DFT results

RPBE ΔSCF on r2SCAN+rVV10 geometries gives a surface Al atom (bonded to 6 Al, and to Cl of the adsorbate; 0.3 Å above the adsorbate-free surface's top heavy atom) beside the adsorbed product of the step TiCl4 → TiCl3* + Cl* on bare Al(111) (coverage 0.91 per nm²) (remark: its lab check passed, but had no case like this; the product may have lower forms) a core-level Al 2p3/2 binding energy (from the Fermi level, calibrated to one measured line) of 73.07 eV and a core-level Al 2p3/2 binding-energy shift (relative to the substrate's own line) of 0.42 eV.
PBEsol ΔSCF on r2SCAN+rVV10 geometries predicts that a surface Al atom (bonded to 3 F, and to Cl of the adsorbate; 0.4 Å above the adsorbate-free surface's top heavy atom) beside reacted HfCl4 (split into Cl3Hf (on F) and Cl (on Al)) on fluorinated α-Al₂O₃(11̄02), F(terminal) 8.2 nm⁻² and F(bridging) 8.2 nm⁻² (coverage 0.82 per nm²) (remark: its lab check passed, but had no case like this; the surface is metastable, as it has a lower form; its calibration, in a metal, may not carry over; other products may be lower) has a core-level Al 2p3/2 binding energy (from the vacuum level of the adsorbate-free surface, calibrated to one measured line) of 84.42 eV.